DFT results

AlVO3 in R3c
functional: HSE06 hybrid DFT
total magnetic moment per atom: 0.40 Bohr magnetons per atom

BaBeH2F2 in Pnma
functional: r2SCAN0
calculated smallest direct gap: 6.43 eV
ρ: 4.05 g/cc
E_compound − E_competing phases: 34 meV per atom

ScInAl2O6 in Pmc21
functional: a fit to the RPA's screening (on r2SCAN's bands)
inverse range of the dielectric screening: 1.49 Å⁻¹

Ti2CO in I41/amd, (100) surface
functional: r2SCAN meta-GGA
surface energy: 1.53 J m⁻²